Calculations on the initial uptake of tetrakis(ethylmethylamido)hafnium with no inhibitor on non-crystalline MoO3 bearing 4.1 surface OH per nm² as a stand-in for the native oxide of Mo metal in comparison with non-crystalline SiO2 bearing 4.1 surface OH per nm² (precursor supplied at 10 Pa) with transition-state theory on HSE06-D3(BJ)//r2SCAN+rVV10 (no better than guessing on published processes) (remark: r2SCAN+rVV10 missed its lab check on sticking probabilities; first steps on ideal surfaces, not a film's selectivity; one patch of a glass that a learned potential made; the slab has a lower form; this approach missed its lab check on selectivity; uptake on SiO2 may be too high; uptake on oxidised Mo may be too high) yield a log10 of the uptake rate ratio, surface-oxidized Mo versus SiO2, 150 °C of 0.0, a log10 of the uptake rate ratio, surface-oxidized Mo versus SiO2, 250 °C of 0.0 and a log10 of the uptake rate ratio, surface-oxidized Mo versus SiO2, 350 °C of 0.0.